Computed values

Within LDA, a neutral scandium vacancy (site 1 of 3) in tetragonal Y3Sc4InN8 [No. 115] (32-atom cell, μ_i = μ_i(pure element)) (remark: doubtful: it includes the strain energy of another functional's geometry) is found to have a formation energy of 9.41 eV. the monoclinic HfNbTi2C4 (010) surface [No. 8] (thickness t = 7.8 Å) was studied in r2SCAN, where its work function equals 3.79 eV. Within SOGGA, cubic yttria [No. 206] is found to have a formation energy of -3.62 eV per atom. Experiment gives it a formation enthalpy of -1905.3 kJ/mol (298 K). Within PET-OMat-S (machine-learned potential), a neutral iron vacancy (10-fold site) in rhombohedral YTi2Fe9 [No. 166] (36-atom cell, μ_i = μ_i(pure element)) (remark: doubtful: a label or description may not fit the structure that was computed) is found to have a formation energy of 2.18 eV. Within r²SCAN+SOC, a neutral aluminum-on-scandium antisite in tetragonal Sc2Ga2Al [No. 127] (30-atom cell, μ_i = μ_i(pure element)) (remark: doubtful: it includes the strain energy of another functional's geometry) is found to have a formation energy of 2.11 eV. Within r2SCAN, an indium substitutional on gallium in monoclinic AgGaSTe [No. 9] (1 in every 8 substituted) is found to have a substitution energy of 0.06 eV. The (11-20) surface of Ru3Co2Ni [P3m1] (5.3 Å film) was studied in LDA (remark: doubtful: it includes the strain energy of another functional's geometry), where its surface energy equals 3.61 J/m². BaPt2CuGa4 [R-3m] was studied in r²SCAN+SOC, where its density of states within about 0.2 eV of the Fermi level equals 0.401 states/eV per atom. D019 Ni3Sn was studied in r2SCAN, where its lattice constant a equals 5.250 Å and its lattice constant c equals 4.211 Å. Experimentally, it has a = 5.29 Å (Ni3Sn type, low-temperature form). orthorhombic ZrNb2WS8 [No. 25] was studied in r²SCAN+D3(BJ), where its volume equals 19.8 Å³ per atom. A sulfur substitutional on selenium (site 4 of 7) in monoclinic Pb6Sn2Se7Te [No. 6] (1 in every 14 substituted) was studied in vdW-DF3-opt2 (remark: doubtful: it includes the strain energy of another functional's geometry), where its substitution energy equals -0.10 eV. A beryllium substitutional on germanium in A15 V3Ge [No. 223] (1 in every 8 substituted) was studied in r²SCAN+SOC (remark: doubtful: it includes the strain energy of another functional's geometry), where its substitution energy equals 1.81 eV. Sb substituting for Ge (3-fold site) in Ca3Ag2Ge4 [C2/m] (1 in 12) was studied in HSE06, where its density of states within about 0.4 eV of the Fermi level equals 0.267 states/eV per atom. Within EAM (force field), monoclinic Ti2CoNiPt4Al4 [No. 8] is found to have a shear modulus (Hill average) of 49.51 GPa, a Young's modulus (Hill average) of 134.6 GPa, a highest zone-centre vibration of the computed cell of 326.1 cm⁻¹, an energy of mixing from TiCoPt2Al2 and TiNiPt2Al2 in the Amm2 structure of 0.008 meV/atom, a Poisson's ratio (Hill average) of 0.359 and a longitudinal speed of sound in a polycrystal of 4.697 km/s. Within vdW-DF3-opt2, a neutral arsenic-on-phosphorus antisite (site 3 of 4) in triclinic GaAl7P4As4 [No. 1] (32-atom cell, μ_i = μ_i(pure element)) (remark: doubtful: it includes the strain energy of another functional's geometry) is found to have a formation energy of 0.24 eV. Within r2SCAN, Ti substituting for Y (6-fold site) in Y7FeI12 [R-3] (1 in 14) is found to have a lattice constant a of 15.58 Å, a lattice constant c of 10.63 Å, a mean distance from the doped site to its 6 nearest neighbours of 2.950 Å and a change in volume per atom of -1.583 %. A zirconium substitutional on tantalum in cubic TaW7 [No. 200] (1 in every 8 substituted) was studied in HSE06, where its substitution energy equals 1.40 eV. Within PBEsol, a barium substitutional on cesium (next to 2 Br, 3 Cl and 1 H) in monoclinic Cs4HCl2Br [No. 10] (1 in every 16 substituted) is found to have a substitution energy of 0.70 eV. monoclinic Mo2N3 [No. 8] was studied in r2SCAN, where its volume equals 10.8 Å³ per atom. orthorhombic Ca6Pt5Ag [No. 65] was studied in PBEsol, where its formation energy equals -0.73 eV per atom. Within PBEsol, the tetragonal Ni2AuIn (100) surface [No. 119] (thickness t = 5.7 Å) is found to have a calculated band gap of 0.00 eV. Within r2SCAN, an iron substitutional on copper (site 4 of 5) in monoclinic CoCu7 [No. 10] (1 in every 28 substituted) is found to have a substitution energy of 0.21 eV. A silicon substitutional on thallium in cubic Cs2NaTlF6 [No. 225] (1 in every 4 substituted) was studied in HSE06 (remark: doubtful), where its net spin moment of the cell equals 0.000 μB and its largest spin moment on one atom equals 0.000 μB. Within HISS, the rhombohedral Na4CdAs2 (11-20) surface [No. 166] (thickness t = 10.2 Å) is found to have an ionization potential of 4.07 eV. the tetragonal MoNi2Al (110) surface [No. 123] (thickness t = 3.8 Å) was studied in LDA (remark: doubtful: it includes the strain energy of another functional's geometry), where its surface energy equals 2.31 J/m². Si substituting for As in Li4SrAs2 [R-3m] (1 in 14) was studied in BLYP+D3 (remark: doubtful: it includes the strain energy of another functional's geometry), where its substitution energy equals 2.93 eV. Within r2SCAN, cubic NbNi5 [No. 216] is found to have a density of states within about 0.4 eV of the Fermi level of 0.887 states/eV per atom. monoclinic Fe2PtCo6 [No. 12] was studied in EAM (force field), where its bulk modulus equals 174 GPa. Within PBEsol+DMFT, Fe substituting for Ti in TiCu2Al [Fm-3m] (1 in 8) is found to have a largest lasting moment of a d shell in the paramagnet of 2.533 μB and a largest instantaneous moment of a d shell of 2.705 μB. orthorhombic Ba4FeCuO4F4 [No. 65] was studied in HSE06 (remark: doubtful), where its largest spin moment on one atom equals 3.441 μB. the monoclinic Nb3CN2 (010) surface [No. 4] (thickness t = 15.6 Å) was studied in MACE-MPA-0 (machine-learned potential), where its surface energy equals 2.00 J/m². A neutral palladium-on-lanthanum antisite (8-fold site) in monoclinic La2PdGe2 [No. 12] (30-atom cell, μ_i = μ_i(pure element)) was studied in HSE06 (remark: doubtful: it includes the strain energy of another functional's geometry), where its formation energy equals 1.84 eV.